Calculated properties

* Au2Mn in I4/mmm, tetragonal: r²SCAN+SOC magnetic moment per atom 1.39 Bohr magnetons per atom [experimental value: saturation moment per atom = 1.13 μB (tetragonal, in a saturating field, field-induced ferromagnetic state, fields up to 300 kOe, pulsed-field magnetization)]
* Br6MoNa2 in R-3, rhombohedral: PBEsol+SOC magnetic moment per atom 0.22 Bohr magnetons per atom